1. α-cristobalite SiO2 cut along the (101) plane and hydroxylated to 4.9 Q³ Si–OH groups per nm², etch step (*O)3SiCl + HF(g) + H2O(g) → (*O)3SiF + HCl(g) + H2O(g) (HF replacing Cl, with H2O as the proton's relay), simulation box with 1.63 nm² in-plane area: r²SCAN+rVV10 (remark: this method missed its lab check on barriers) barrier height ΔE‡ above the adsorbed pre-reaction complex 1.09 eV
2. bare rutile TiO2(110), ordered monolayer of the carboxylic acid C11H5F17O2 (R-COOH → RCOO* + H*, R = 1H,1H,2H,2H-perfluorodecyl, H* on a surface anion), 3.49 molecules per nm², 2 per cell: r²SCAN+rVV10 on rev-vdW-DF2 geometries (remark: not checked against measurements; sensitive to the slab's thickness; protons moved, so the layer isn't quite the equation's product) energy of reaction per attached molecule starting from the unfunctionalised substrate and the gas (negative if downhill) -2.51 eV
3. reaction SiH3N(CH3)2* → N(CH3)2* + SiH3* on Si-terminated tetragonal WSi2(112) precovered with 4.0 N(CH3)2 per nm², slab area 1.24 × 10⁻¹⁴ cm² per cell: optB88-vdW//rev-vdW-DF2 (remark: the same calculation in rev-vdW-DF2 missed its lab check on clean surfaces' barriers; only an estimate, as no saddle converged) E_TS − E_IS, with the adsorbed reactant as initial state 1.84 eV, transition-state energy relative to the gas-phase reactant 1.32 eV
4. CuAu-I ordered In0.5Ga0.5As [#115], vacancy–Te defect pair (Va_In–Te_As), atomically ordered alloy, global-minimum geometry for each charge state q: DFT-HSE06 (remark: not checked against measurements) thermodynamic transition level ε(-1/-2) relative to the valence band maximum at a hydrostatic volumetric strain of -1.5% 0.454 eV, thermodynamic transition level ε(-1/-2) relative to the valence band maximum at a hydrostatic volumetric strain of +1.5% 0.449 eV, thermodynamic transition level ε(-1/-2) relative to the valence band maximum under -2% biaxial strain in the (001) plane 0.482 eV, ε(-1/-2) − E_VBM for the lowest-energy orientation under uniaxial stress along tetragonal [100] at -1% strain 0.450 eV, ε(-1/-2) − E_VBM for the lowest-energy orientation under uniaxial stress along tetragonal [100] at +1% strain 0.437 eV